Computed values

- Tc2AcNaO6 (R32, No. 155): r2SCAN+rVV10 formation energy from the elements -2.35 eV atom⁻¹
- FeCoCsO4 (P312, No. 149): DFT (r2SCAN) formation energy from the elements -1.53 eV atom⁻¹
- NiLa3Sb6 (C2/m, No. 12): DFT (r2SCAN) formation energy from the elements -0.94 eV atom⁻¹
- Pb(OH)2·H2O (P21, No. 4): r2SCAN+rVV10 formation energy from the elements -1.10 eV atom⁻¹
- CoFeO5P (C2/c, No. 15): r2SCAN+rVV10 formation energy from the elements -1.95 eV atom⁻¹
- Tl2Hg2CdSe4 (C2/m): r2SCAN+rVV10 formation energy from the elements -0.36 eV atom⁻¹
- Mn5KO10 (P21/c, No. 14): r2SCAN+U formation energy from the elements -1.90 eV atom⁻¹
- beta-Cu4BaS3: DFT (r2SCAN) formation energy from the elements -0.79 eV atom⁻¹
- MnLiF3 (Pna21, No. 33): DFT-PBE formation energy from the elements -2.55 eV atom⁻¹
- ThC7 (C2/m, No. 12): DFT (r2SCAN) formation energy from the elements -0.07 eV atom⁻¹
- Li2CdSe2 (P3m1): r2SCAN+rVV10 formation energy from the elements -1.10 eV atom⁻¹
- Nb5B2P (P4/mbm): DFT (r2SCAN) formation energy from the elements -0.54 eV atom⁻¹
- Ga2S3O10F2 (P1, No. 1): r2SCAN+rVV10 formation energy from the elements -1.73 eV atom⁻¹
- UOsB4 (Cmmm): DFT (r2SCAN) formation energy from the elements -0.53 eV atom⁻¹
- Ta5As4 (I4/m): DFT (r2SCAN) formation energy from the elements -0.60 eV atom⁻¹
- ZnAgNa2F6 (P21/c, No. 14): DFT (r2SCAN) formation energy from the elements -2.36 eV atom⁻¹